adsorbate-free Rh(111) surface, ordered monolayer of the thiol C12H10S (R-SH → RS* + ½ H2, R = biphenyl-4-yl), molecules packed at 4.6 per nm², 2 to a cell / rev-vdW-DF2 (remark: this kind of calculation missed its lab check; such tilts were far too large) / mean tilt of the tails from the surface normal 12 degrees
gaseous SiMe3(SH), name: trimethyl(sulfanyl)silane / G0W0@ωB97X-D3(BJ)//ωB97X-D3(BJ) / binding energy of occupied level 1 (counted from the highest, with levels of like energy grouped) 9.5 eV / binding energy of occupied level 2 (counted from the highest, with levels of like energy grouped) 11.0 eV / binding energy of occupied level 3 (counted from the highest, with levels of like energy grouped) 11.3 eV / binding energy of occupied level 4 (counted from the highest, with levels of like energy grouped) 13.4 eV / binding energy of occupied level 5 (counted from the highest, with levels of like energy grouped) 13.8 eV / binding energy of occupied level 6 (counted from the highest, with levels of like energy grouped) 14.1 eV
CH3CH2CH3/Pt(111) adsorption system / detailed balance with unit sticking on rev-vdW-DF2 (remark: this method missed its lab check on binding energies) / log10 of the desorption rate constant in s⁻¹ (200 °C) 10.9 / log10 of the desorption rate constant in s⁻¹ (300 °C) 11.6 / log10 of the desorption rate constant in s⁻¹ (400 °C) 12.0
indiffusion of atomic oxygen at the aluminum/nickel-terminated NiAl(110) surface, 4 O adatoms per cell (5.7 per nm²), the least tightly bound one going from its lowest-energy absorbed state up to 2.15 Å deep to the lowest-energy one 2.15–4.3 Å deep, the rest staying on the surface / rev-vdW-DF2 (remark: not checked against measurements; not the effective barrier, as the route passes a lower minimum that would trap the atom) / energy of the saddle point relative to the starting site (without zero-point energy) 1.05 eV
an O vacancy with added H and F near the interface of amorphous SiO2 on amorphous InGaZnO4, 1.2 Å into the amorphous InGaZnO4 from interface 2 / r2SCAN meta-GGA (remark: one site in one model; a metastable level in HSE06; the glass itself may hold the carrier; the same calculation in HSE06 missed its lab check) / transition level above valence band of amorphous InGaZnO4 (+1/0) 1.43 eV
adsorbate-free Al(111) surface, ordered monolayer of the phosphonic acid C10H6F17O3P (R-PO(OH)2 → RPO3* + H2, R = 1H,1H,2H,2H-perfluorodecyl), molecules packed at 2.9 per nm², 1 to a cell / optB88-vdW on rev-vdW-DF2 geometries (remark: not checked against measurements; noisy by about 0.05 eV) / work function of the uncoated surface 4.20 eV
N replacing O near the interface between an Al2O3 overlayer and GaN(0001), Al2O3/GaN interface #2 (N-polar, (000-1)), 1.1 Å on the amorphous Al2O3 side, bonded to 3 Al / HSE06 hybrid DFT (remark: one site in one model; shallow levels aren't counted) / stable charge with the Fermi level at the VBM of GaN 1 e / stable charge with the Fermi level at the CBM of GaN -1 e
silanol-terminated alpha-cristobalite SiO2 (101) surface, 4.9 OH nm⁻², all single silanols, etch step (*O)SiF3 + HF(g) + HF(g) → *OH + HF(g) + SiF4(g) (HF breaking the last Si-O back bond, with a second HF as the proton's relay; once the site has reacted with 2 HF), surface area of 1.63 nm² per cell / HSE06-D3(BJ)//r2SCAN+rVV10 (remark: not checked against measurements) / co-adsorption energy of both molecules before reaction (negative if bound) -1.22 eV / reaction energy (from the separated reactants to the separated products) -0.03 eV / reaction energy (from the separated reactants to the separated products, at the best site found) -0.11 eV / reaction energy (from the separated reactants to the adsorbed products, before desorption) -0.86 eV / desorption energy of both gaseous products 0.83 eV